Calculated properties

* Sb2STe2, 2D sheet: PBE+D3 (remark: without LO-TO splitting) highest optical phonon frequency at Γ 224 cm⁻¹
* Ga2TeSe (R3m, rhombohedral): LDA arithmetic mean of the Voigt and Reuss shear moduli 20.08 GPa, VRH Young's modulus 50.01 GPa, elastic modulus C11 87.51 GPa, elastic modulus C12 23.35 GPa, elastic modulus C13 15.80 GPa
* PbSe2O5 (P21/c, monoclinic), -1.5% uniaxial strain parallel to [010]: r2SCAN+rVV10 orientationally averaged effective hole mass (harmonic average) 1.523 mₑ
* Ta2O5 (Cmmm, orthorhombic), under 2.5 GPa: PBEsol lowest zone-center optical phonon frequency (negative if imaginary) 17.61 cm⁻¹, mean high-frequency relative permittivity 5.470; vs experiment: Ta2O5 (phase not stated) at ambient pressure: electronic permittivity = 4.84 (refractive index squared)